| crystal | space group | case | functional | density of states N(E) averaged over approximately EF ± 0.4 eV [states/eV per atom] | spin polarisation of the electronic states near the Fermi level [%] | maximum atom-resolved spin moment [μB] |
|---|---|---|---|---|---|---|
| Nb1 O8 Ti1 V2 | Cmm2, no. 35 | -3% [001] uniaxial strain | SCAN | 0.271 | 98.51 | 1.411 |